Simulation summary

(010)-oriented monoclinic cesium cobalt oxide CsCo3O6 surface (C2/m), 8.4 Å slab
functional: r²SCAN
mean distance to the nearest neighbour: 1.930 Å
distance between the film's outermost nuclei: 7.054 Å
shortest distance between two atoms: 1.712 Å

(100)-oriented monoclinic Ta-W-Mo compound Ta4W4Mo3 surface (C2/m), 14.3 Å slab
functional: r²SCAN
mean distance to the nearest neighbour: 2.673 Å
distance between the film's outermost nuclei: 12.72 Å
shortest distance between two atoms: 2.578 Å

(001)-oriented orthorhombic Ti-Co-Al compound TiCoAl surface (Cmcm), 6.0 Å slab
functional: r²SCAN
mean distance to the nearest neighbour: 2.368 Å
distance between the film's outermost nuclei: 4.184 Å
shortest distance between two atoms: 2.309 Å

(001)-oriented orthorhombic Ta-W-Mo compound Ta6WMo5 surface (Immm), 6.8 Å slab
functional: r²SCAN
mean distance to the nearest neighbour: 2.752 Å
distance between the film's outermost nuclei: 4.508 Å
shortest distance between two atoms: 2.741 Å

(111)-oriented cubic cesium thorium iodide Cs2ThI6 surface (Fm-3m), 20.6 Å slab
functional: HSE
mean distance to the nearest neighbour: 3.315 Å
distance between the film's outermost nuclei: 17.65 Å
shortest distance between two atoms: 3.048 Å

(100)-oriented tetragonal W-Rh-Pt-Ni compound WRhPtNi surface (I-4m2), 9.5 Å slab
functional: r²SCAN
mean distance to the nearest neighbour: 2.572 Å
distance between the film's outermost nuclei: 7.724 Å
shortest distance between two atoms: 2.530 Å

(110)-oriented tetragonal magnesium tin antimonide MgSnSb2 surface (I-42d), 6.9 Å slab
functional: HSE
mean distance to the nearest neighbour: 2.786 Å
distance between the film's outermost nuclei: 5.357 Å
shortest distance between two atoms: 2.706 Å

(100)-oriented tetragonal sodium lanthanum titanium oxide NaLaTiO4 surface (P4/nmm), 7.5 Å slab
functional: HSE
mean distance to the nearest neighbour: 2.019 Å
distance between the film's outermost nuclei: 6.324 Å
shortest distance between two atoms: 1.698 Å

Mg2ScZn (P4mm), (110) surface, 8.9 Å film
functional: r²SCAN
mean distance to the nearest neighbour: 2.864 Å
distance between the film's outermost nuclei: 7.008 Å
shortest distance between two atoms: 2.775 Å

gadolinium oxide Gd2O3, (11-20) surface slab, roughly 7 Å in thickness, outermost Gd sites occupied by Sc
functional: GGA-PBEsol
mean distance to the nearest neighbour: 2.053 Å
height between the outermost atoms: 5.554 Å
distance from a replaced site to the nearest atom of the rest of the film: 1.950 Å

CsNa2F3 (Immm), (010) surface, 11.4 Å film
functional: HSE
mean distance to the nearest neighbour: 2.365 Å
distance between the film's outermost nuclei: 9.195 Å
shortest distance between two atoms: 2.185 Å

(001)-oriented tetragonal Pt-Sn compound Pt8Sn surface (I4/mmm), 4.0 Å slab
functional: r²SCAN
mean distance to the nearest neighbour: 2.691 Å
distance between the film's outermost nuclei: 2.825 Å
shortest distance between two atoms: 2.661 Å

(001)-oriented orthorhombic cesium mercury gallium selenide CsHg2GaSe4 surface (I222), 13.7 Å slab
functional: HSE
mean distance to the nearest neighbour: 2.607 Å
distance between the film's outermost nuclei: 12.71 Å
shortest distance between two atoms: 2.431 Å

Y2CoZn (Fm-3m), (110) surface, 4.8 Å film
functional: r²SCAN
mean distance to the nearest neighbour: 2.553 Å
distance between the film's outermost nuclei: 2.689 Å
shortest distance between two atoms: 2.476 Å

Fe2Co3Ni2, (100) film, about 8 Å thick (on the ordered crystal's own axes), with Cu for the outermost Fe
functional: GGA-PBEsol
mean distance to the nearest neighbour: 2.393 Å
height between the outermost atoms: 6.995 Å
distance from a replaced site to the nearest atom of the rest of the film: 2.423 Å

monoclinic vanadium oxide V2O5 (C2/m), freestanding sheet, 1-layer-thick film
functional: HSE06+D3
mean distance to the nearest neighbour: 1.679 Å
height between the outermost atoms: 4.237 Å
lattice constant a: 3.564 Å
lattice constant b: 11.12 Å

(001)-oriented orthorhombic Y-Ir-Sn compound YIrSn surface (Pnma), 11.9 Å slab
functional: r²SCAN
mean distance to the nearest neighbour: 2.735 Å
distance between the film's outermost nuclei: 10.54 Å
shortest distance between two atoms: 2.673 Å

(001)-oriented orthorhombic Fe-Co-Ni compound FeCoNi surface (Pnma), 7.4 Å slab
functional: GGA-PBEsol
mean distance to the nearest neighbour: 2.363 Å
distance between the film's outermost nuclei: 5.961 Å
shortest distance between two atoms: 2.339 Å

(110)-oriented tetragonal ordered Hg0.5Zn0.5O surface (I-42d), 8.8 Å slab
functional: r²SCAN
mean distance to the nearest neighbour: 1.937 Å
distance between the film's outermost nuclei: 8.382 Å
shortest distance between two atoms: 1.830 Å

Ti4Ni2P3 (Amm2), (010) surface, 16.1 Å film
functional: r²SCAN
mean distance to the nearest neighbour: 2.372 Å
distance between the film's outermost nuclei: 14.90 Å
shortest distance between two atoms: 2.211 Å

(100)-oriented tetragonal Ba-Mg-Pt-Au compound BaMg2PtAu surface (I4mm), 6.6 Å slab
functional: r²SCAN
mean distance to the nearest neighbour: 2.805 Å
distance between the film's outermost nuclei: 4.405 Å
shortest distance between two atoms: 2.605 Å

(100)-oriented tetragonal Ta-Rh-Co-Zn compound TaRhCoZn surface (I-4m2), 8.0 Å slab
functional: r²SCAN
mean distance to the nearest neighbour: 2.526 Å
distance between the film's outermost nuclei: 6.417 Å
shortest distance between two atoms: 2.451 Å

(100)-oriented tetragonal ordered In0.5Al0.5Se surface (I4/mcm), 8.1 Å slab
functional: r²SCAN
mean distance to the nearest neighbour: 2.504 Å
distance between the film's outermost nuclei: 6.554 Å
shortest distance between two atoms: 2.385 Å

BaSnNb2O8 (C2/m), (100) surface, 9.0 Å film
functional: HSE
mean distance to the nearest neighbour: 1.885 Å
distance between the film's outermost nuclei: 8.222 Å
shortest distance between two atoms: 1.719 Å